Computed values

compound, symmetry, system, theory, remark, isotropic ⁹¹Zr hyperfine coupling a [MHz]
HfZrO4, Pc, "Al on Hf's site next to F on O's site, polar orthorhombic phase, Hf and Zr in alternate (001) planes, charge +1, spin 1/2, on the O site with 2 Hf and 1 Zr at a mean 2.11 Å, about C1 symmetry, nucleus: Zr with 7 O at 2.02 to 2.43 Å, 2.43 Å from the atom with the most spin", DD-PBE0 on HSE06 geometries, "a lower, rearranged state exists; the isotropic part is numerically unsure by about 3 MHz; the isotropic part lacks core polarization", 7.68
monoclinic ZrO2, -, "Hf on the Zr site complexed with a native O interstitial, charge -1, spin 1/2, about C1 symmetry, nucleus: Zr with 8 O at 2.06 to 2.37 Å, 2.35 Å from the atom with the most spin", DD-PBE0 on HSE06 geometries, this charge is never the stable one; the isotropic part is numerically unsure by about 3 MHz; the isotropic part lacks core polarization, 4.26
ZrSiO4, I41/amd, "F on O's site next to interstitial H, charge +1, spin 1/2, about C1 symmetry, nucleus: Zr with 7 O at 2.12 to 2.49 Å and 1 F at 2.35 Å, with the most spin", DD-PBE0 on HSE06 geometries, "hardly checked against measurements for such a metal; this charge is never the stable one; much of the isotropic part may be the PAW potential's error; the isotropic part is numerically unsure by about 3 MHz; the orbital term is left out, and may be large; the isotropic part lacks core polarization", 185
α-quartz SiO2, P3_221, "C on the Si site complexed with Zr on the Si site, charge +1, spin 1/2, about C1 symmetry, nucleus: Zr with 4 O at 1.90 to 2.07 Å, part of the defect, 2.98 Å from the atom with the most spin", PBEsol on HSE06 geometries, the isotropic part is numerically unsure by about 3 MHz; the isotropic part lacks core polarization, 0.95